{"compound": "PtSe₂", "system": "neutral vacancy on the Se sublattice (V(Se)) in a sheet, platinum-rich, 36 atoms/cell", "method": "r2SCAN", "remark": "doubtful: it includes the strain energy of another functional's geometry", "formation energy [eV]": 1.48}
{"compound": "KNaI₂(112̄0) surface", "space_group": "R3̄m", "system": "7.1 Å slab", "method": "LDA", "surface energy [J/m²]": 0.31}
{"compound": "Sc₃InN₄", "space_group": "Cmmm", "method": "PBE", "bulk elastic modulus [GPa]": 188}
{"compound": "YScTaNbO₈", "space_group": "P2", "method": "MACE-MPA-0+D3(BJ) (machine-learned potential)", "E_f [eV per atom]": -3.34}
{"compound": "ZrSn₂S₄Se₂", "space_group": "Cm", "method": "HSE06", "computed band gap E_g [eV]": 1.28}
{"compound": "NbMoC₂", "space_group": "Pmm2", "system": "neutral vacancy on the Mo sublattice (V(Mo)), supercell size: 32 atoms, reference: pure elements", "method": "r2SCAN", "formation energy [eV]": 4.79}
{"compound": "Cd3Zn2S3Se2", "space_group": "R3m", "method": "Stillinger-Weber (force field)", "C44 [GPa]": 34.90, "polycrystalline Poisson's ratio ν (Hill average)": 0.264, "speed of sound (longitudinal, polycrystalline) [km/s]": 4.837, "v_t (polycrystal) [km/s]": 2.741, "Debye temperature (elastic) [K]": 314.9}
{"compound": "Li₉BiSb₂", "space_group": "Immm", "method": "vdW-DF2", "remark": "doubtful", "conduction-band effective mass [mₑ]": 0.36}
{"compound": "2H-AlP", "system": "neutral interstitial F (Fᵢ), phosphorus-rich, 36 atoms/cell", "method": "r2SCAN+D3(BJ)", "remark": "doubtful: it includes the strain energy of another functional's geometry", "formation energy [eV]": -1.98}
{"compound": "CdSnPSb(112̄0) surface", "space_group": "R3m", "system": "4.4 Å slab", "method": "PBE", "valence band maximum below the vacuum level [eV]": 5.08}
{"compound": "LiZn₃", "space_group": "P6₃/mmc", "system": "neutral vacancy on the Zn sublattice (V(Zn)), zinc-rich, 24 atoms/cell", "method": "PBEsol", "remark": "doubtful: it includes the strain energy of another functional's geometry", "formation energy [eV]": 1.01}
{"compound": "Sn", "space_group": "Fm-3m", "system": "(111) surface, 11.2 Å film", "method": "PBE", "D(E) averaged from about 0.2 eV below to about 0.2 eV above E_F [states/eV per atom]": 0.558}
{"compound": "InAlSbBi(112̄0) surface", "space_group": "R3m", "system": "6.9 Å slab", "method": "PBE", "surface energy [J/m²]": 0.39}
{"compound": "orthorhombic PtSi(100) surface", "space_group": "Pnma", "system": "11.3 Å slab", "expt.": "PtSi (Pnma): work function 5.4 eV (300 K)", "method": "RPBE", "work function [eV]": 4.97}
{"compound": "Sc₂InN₃", "space_group": "P3̄m1", "system": "Al-on-In substitution (Al(In)), site fraction 1/6", "method": "PBE", "lattice constant a [Å]": 3.226, "c [Å]": 15.70, "⟨d⟩ from the doped site to its 6 NNs [Å]": 2.159, "ΔV_atom/V_atom [%]": -1.980}
{"compound": "alpha-cristobalite SiO₂", "system": "Ga-on-Si substitution (Ga(Si)), site fraction 1/8", "method": "PBE", "remark": "doubtful: it includes the strain energy of another functional's geometry", "ΔE_sub [eV]": 5.75}